Simulation summary

Au in I4/mmm
functional: DFT-r2SCAN
ρ_ab (phonon-limited, 300 K): 2.884 uOhm cm
300 K lattice-scattering resistivity along c: 2.935 uOhm cm
electron-phonon coupling constant λ: 0.210
electron MFP at 300 K: 30.46 nm
expt.: Au (Fm-3m): resistivity = 2.4 μΩ cm (bulk value), electron–phonon coupling constant = 0.13 (femtosecond pump-probe reflectivity); Au (fcc, Fm-3m): resistivity = 2.35 μΩ cm (293 K)

B2 LaMg in Pm-3m, uniaxial strain ε = +1% along [001]
functional: DFT-r2SCAN
ρ_ab (phonon-limited, 300 K): 62.01 uOhm cm
300 K lattice-scattering resistivity along c: 59.40 uOhm cm
electron-phonon coupling constant λ: 0.631
electron MFP at 300 K: 2.886 nm

ordered Ti0.75Zr0.25N in P-6m2
functional: DFT-PBEsol
ρ_ab (phonon-limited, 300 K): 33.30 uOhm cm
300 K lattice-scattering resistivity along c: 11.32 uOhm cm
electron-phonon coupling constant λ: 0.367
electron MFP at 300 K: 7.519 nm

AlHf2 in I4/mcm
functional: DFT-PBEsol
ρ_ab (phonon-limited, 300 K): 66.61 uOhm cm
300 K lattice-scattering resistivity along c: 36.06 uOhm cm
electron-phonon coupling constant λ: 0.559
electron MFP at 300 K: 2.797 nm